First-principles data

HSE predicts that Pt on Al's site in wurtzite AlN (P63mc) (net spin 2 μB at charge +1 and 3 μB at charge 0) (remark: such energies were too low in their lab check) has a vertical emission energy for radiative electron capture at charge state +1 of 3.08 eV, a vertical electron photoionization energy of the defect in charge state 0 of 4.70 eV, a vertical transition energy for radiative hole capture, initial charge state 0 of 0.89 eV and an E_abs for hole photoemission to the valence band from q = +1 (vertical) of 2.51 eV.
HISS gives a W-for-Al substitution in α-aluminum oxide (R-3c, No. 167) (total magnetic moment 0 μB for q = +3 and 1 μB for q = +2) (remark: a lower state was found; such values missed their lab check) a vertical emission energy for radiative electron capture at charge state +3 of 5.43 eV, a vertical electron photoionization energy of the defect in charge state +2 of 8.07 eV, a vertical transition energy for radiative hole capture, initial charge state +2 of 1.38 eV and an E_abs for hole photoemission to the valence band from q = +3 (vertical) of 4.01 eV.
HISS gives a Mg–vacancy defect pair (Mg_Ga–V_Ga) in beta-gallium(III) oxide (first Ga site 4-coordinate by O, mean 1.84 Å, second Ga site 6-coordinate by O, mean 2.00 Å, spin-only moments 2 μB (charge -2) and 1 μB (charge -3), charge -3 in a higher-lying local minimum) (remark: the pair isn't bound at some charges; the host also self-traps holes; its two charges lie on unlike sites; such values missed their lab check) a vertical transition energy for radiative hole capture, initial charge state -3 of 1.91 eV and an E_abs for hole photoemission to the valence band from q = -2 (vertical) of 4.74 eV.
DD-r²SCAN predicts that an Au-for-Zr substitution in monoclinic zirconium dioxide (P21/c, No. 14) (total magnetic moment 0 μB for q = -1 and 1 μB for q = -2) (remark: the host also self-traps holes; such values missed their lab check) has a vertical transition energy for radiative hole capture, initial charge state -2 of 2.25 eV and an E_abs for hole photoemission to the valence band from q = -1 (vertical) of 4.99 eV.
DD-r²SCAN gives Al on Ga's site next to a vacancy of Zn in InGaZnO4 (P2/m) (with its cations ordered, net spin 1 μB at charge +1 and 0 μB at charge 0) (remark: one charge is never the lowest (negative U); such values missed their lab check) a vertical emission energy for radiative electron capture at charge state +1 of 0.55 eV, a vertical electron photoionization energy of the defect in charge state 0 of 3.65 eV, a vertical transition energy for radiative hole capture, initial charge state 0 of 0.43 eV and an E_abs for hole photoemission to the valence band from q = +1 (vertical) of 3.53 eV.
HISS predicts that a S–vacancy defect pair (S_N–V_Ga) in gallium(III) nitride (total magnetic moment 1 μB for q = -1 and 0 μB for q = -2) (remark: such values missed their lab check) has a vertical emission energy for radiative electron capture at charge state -1 of 1.00 eV, a vertical electron photoionization energy of the defect in charge state -2 of 2.41 eV, a vertical transition energy for radiative hole capture, initial charge state -2 of 1.65 eV and an E_abs for hole photoemission to the valence band from q = -1 (vertical) of 3.06 eV.
r²SCAN predicts that an In antisite on the P site in indium(III) phosphide (total magnetic moment 2 μB for q = +2 and 3 μB for q = +1) (remark: the spin is unsure; such energies were too low in their lab check) has a vertical emission energy for radiative electron capture at charge state +2 of 0.76 eV and an E_abs for hole photoemission to the valence band from q = +2 (vertical) of 0.27 eV.
r²SCAN gives a Si–H defect pair (Si_Hf–H_i) in monoclinic hafnia (P21/c, No. 14) (total magnetic moment 1 μB for q = 0 and 0 μB for q = -1) (remark: one charge is never the lowest (negative U); such energies were too low in their lab check) a vertical emission energy for radiative electron capture at charge state 0 of 0.31 eV.